Simulation summary

formula	case	method	remark	energy relative to 0.875 perovskite SrTiO3 + 0.125 perovskite BaTiO3 [meV per formula unit]
SrTiO3 (perovskite, 8 f.u. cell, 1 Ba in place of Sr)	unstressed	r2SCAN+rVV10	not checked against measurements	11.6